First-principles data

1. gaseous InMe2(OtBu): PBE0-D3(BJ) dipole moment μ 1.99 D, HOMO level -6.96 eV, computed HOMO–LUMO gap 6.18 eV, ZPE correction to the electronic energy 514.4 kJ/mol, standard absolute molar entropy, 298 K 480 J/(mol K), calculated harmonic wavenumber of the strongest IR absorption band 1231 cm⁻¹
2. gaseous Be(OH)2, name: dihydroxoberyllium: ωB97M-V without VV10//ωB97X-D3(BJ) molecular dipole moment 1.61 D